{"compound": "the reaction HCO* → CH* + O* on Si-terminated C54-TiSi2(111)", "method": "rev-vdW-DF2", "remark": "this method missed its lab check; the surface itself rearranges; no saddle, as the path falls straight to the products", "maximum energy along the proposed reaction path, relative to the adsorbed reactant [eV]": 0.40}
{"compound": "a-InGaZnO4 (low density, 4.75 g/cc)", "system": "O atom (bonded to 3 In; 3.11 Å from the defect) at interstitial H (charge -1; as H on metal; nearest metals Ga at 1.6 Å, Zn at 2.1 Å, Ga at 3.2 Å, Zn at 3.4 Å and In at 3.7 Å)", "method": "r2SCAN", "remark": "not checked against measurements; a learned potential made the glass; usually not the lowest form at this charge; without the cell's charged background, about 0.2 eV higher per unit of positive charge; with the core hole its sign may differ", "initial-state O 1s core-level binding energy shift relative to the O average in the defect-free film [eV]": -0.39, "initial-state O 1s core-level shift (CLS) from the same atom's binding energy in the pristine structure [eV]": -0.08}
{"compound": "nitrided SiO2 on 4H-SiC(11-20)", "system": "Si dangling bond (backed by two C and one N) (charge -1; 0.4 Å into the 4H-SiC from the interface; nearest its centre are Si at 0.0 Å, N at 1.9 Å and C at 2.1 Å) in a stack", "method": "PBEsol on HSE06 geometries", "remark": "atoms' shifts narrowly missed their lab check; one small model of the interface", "defect-induced O 1s BE shift in the initial-state approximation (one atom, 3.6 Å from the defect center) [eV]": -0.44}
{"compound": "cubic InP", "space_group": "F-43m", "system": "Si_In–V_In complex, charge -2, Cs symmetry, local vibrational mode: the highest of 6 found about its light atoms, mainly a stretch of P-Si", "method": "r2SCAN", "remark": "further local modes may be missing", "fractional contribution of the defect's silicon atom to the kinetic energy of the mode": 0.61, "fractional contribution to the mode kinetic energy from a P neighbour 2.25 Å away from the Si of the defect": 0.31, "fractional contribution to the mode kinetic energy from a P neighbour 2.33 Å away from the Si of the defect": 0.04, "vibration angle of the defect's Si atom from a ⟨111⟩ direction [degrees]": 15}